First-principles data

According to r2SCAN+rVV10, iron at the titanium position (Fe_Ti) in LT-GePtTi (1 out of 8) has a net spin magnetic moment per cell of 4 μ_B and a maximum local spin moment of 3.532 μ_B.
According to hybrid DFT (HSE06), a neutral In interstitial in MoZnInF6 (P312) (27-atom cell) (remark: doubtful) has a net spin magnetic moment per cell of 8 μ_B.
According to r2SCAN+D3(BJ), Ge substituting for P in Ca4PBr5 (C2/m) (1 in 4) has a net spin magnetic moment per cell of 1 μ_B and a maximum local spin moment of 0.410 μ_B.
According to BEEF-vdW, Pb substituting for Na in KNaOsCl6 (P312) (1 in 6) has a net spin magnetic moment per cell of 11 μ_B and a maximum local spin moment of 1.437 μ_B.
According to DFT (r2SCAN), nickel at the cobalt position (Ni_Co) in AuCoO2 (gold cobalt oxide) (P6_3/mmc, hexagonal) (1 out of 8) has a net spin magnetic moment per cell of 1 μ_B and a maximum local spin moment of 1.331 μ_B.
At the DFT (LDA) level, tin at the niobium position (Sn_Nb) in ilmenite LiNbO3 (1 out of 8) shows a net spin magnetic moment per cell of 1 μ_B and a maximum local spin moment of 0.215 μ_B.
According to DFT (r2SCAN), lutetium at the strontium position (Lu_Sr) in SrZnF4 (strontium zinc fluoride) (C2/c, monoclinic) (1 out of 4) has a net spin magnetic moment per cell of 1 μ_B and a maximum local spin moment of 0.415 μ_B.
According to DFT (r2SCAN), P substituting for Se (5-fold site) in RbKFe2Se4 (C2) (1 in 16) has a net spin magnetic moment per cell of 1 μ_B and a maximum local spin moment of 3.414 μ_B.